First-principles data

Within SCAN+rVV10, MoTa2Se3Te3 (P3m1) (on the lattice of MoPt2Se3Te3) is found to have an average DOS within approximately ±0.2 eV of the Fermi level of 0.637 states/eV per atom.
Within HSE06+D3(BJ), C$_{6}$H$_{13}$ClN$_{2}$ (Cmc2$_{1}$, orthorhombic) is found to have a computed direct gap E$_{g}$,dir of 6.199 eV.
Within PBEsol, Sr$_{3}$Y$_{4}$O$_{9}$ (R3, rhombohedral) (remark: doubtful) is found to have a hole conductivity effective mass (directional harmonic mean) of 1.721 mₑ.
Within HSE06, V5InC2 (Immm) is found to have a computed band-gap energy of 0.00 eV.
Within HSE06, CuZnInSe3 (Cm) (on the lattice of CuZnGaSe3) is found to have a computed direct gap E$_{g}$,dir of 0.647 eV.
Within TASK, Cu$_{2}$InGaS$_{4}$ (I-42m, tetragonal) is found to have a computed band-gap energy of 1.08 eV.
Experimentally, unstrained UIr3B2 (phase not stated) has a band gap of 0 eV (a metal, no gap). Within PBEsol+SOC, UIr$_{3}$B$_{2}$ (P6/mmm, hexagonal) (+1% uniaxial strain along [0001]) is found to have a computed band-gap energy of 0.00 eV.
MoRh2 (I4/mmm) was studied in HSE06, where its enthalpy of formation equals -0.20 eV/atom.
Within r2SCAN, Ta$_{2}$Mo$_{5}$ (I4/mmm, tetragonal) is found to have a lattice parameter along the a axis of 3.185 angstrom, a cell parameter along the c axis of 22.39 angstrom, a crystallographic density D$_{x}$ of 12.31 g/cc and an average nearest-neighbor distance of 2.742 angstrom.
Within GAM, ordered In$_{0.5}$Al$_{0.5}$Te (Cm, monoclinic) (remark: doubtful: it relaxed to a cell whose proportions differ from the given one's by over 8%) is found to have an enthalpy of formation of -0.04 eV/atom.
Within WC, CsCl-type CoSi (Pm-3m) (-0.8% uniaxial strain along [001]) is found to have an average DOS within approximately ±0.2 eV of the Fermi level of 0.881 states/eV per atom, a mean Fermi velocity ⟨v$_{F}$⟩ of 2.491 10⁵ m/s, a spin polarisation near the Fermi level of -55.26 % and a maximum spin magnetic moment on a single atom of 0.490 μB.
In$_{2}$Al$_{2}$NAs$_{3}$ (Cmmm, orthorhombic) was studied in PBEsol, where its enthalpy of formation equals 0.10 eV/atom.
Within HSE06+D3(BJ), C$_{26}$H$_{26}$Br$_{2}$N$_{2}$Te$_{3}$ (P-1, triclinic) is found to have an atomic volume of 11.2 Å^3/atom.
Pb$_{3}$Ti$_{2}$O$_{5}$F$_{4}$ (I4/mmm, tetragonal) was studied in r2SCAN, where its electron effective mass equals 0.67 mₑ.
Mo2VTe6 (C2/m) was studied in r2SCAN+rVV10, where its atomic volume equals 26.3 Å^3/atom.
Within PBEsol, VAlO$_{3}$ (P6$_{3}$/mmc, hexagonal) (spins 90° spiral) is found to have a computed band-gap energy of 0.00 eV.